Computed values

Pt in place of one Ru atom in the top plane of the Al/Ru-terminated RuAl(110) surface by BEEF-vdW on rescaled rev-vdW-DF2 geometries (remark: the same calculation in rev-vdW-DF2 missed its lab check on pure metals) => Pt_Ru defect formation energy with chemical potentials from solid Pt and solid Ru -1.57 eV, segregation energy E_seg with respect to the same type of site at a depth of 4.2 Å (negative if this site is favoured) -0.37 eV
reaction CH3C* + O* → CH2C* + OH* on the Mo(321) surface by RPBE//rev-vdW-DF2 (remark: not checked against measurements) => surface reaction energy ΔE, each adsorbate in its own cell 0.20 eV